| Crystal | Case | Functional | Remark | ¹¹⁵In quadrupole coupling C_Q (eQV_zz/h) [MHz] | Asymmetry parameter of the nuclear quadrupole interaction |
|---|---|---|---|---|---|
| amorphous InGaZnO4 with a low mass density of 5.24 g cm⁻³ | In atom (neighbours O at 2.08, 2.09, 2.16 and 2.16 Å; H at 1.87 Å; nearest metal Ga at 3.17 Å; 1.87 Å from the defect) at an O vacancy holding one H (charge +1; as H on metal; the missing O was bonded to 2 In and 1 Ga; nearest metals In at 2.0 Å, Ga at 2.0 Å, In at 2.1 Å, Ga at 3.0 Å and In at 3.5 Å) | HSE06 on r²SCAN geometries | such values missed their lab check, which had only other elements; a learned potential made the glass; the sign means little, as η is near 1 | -280 | 0.92 |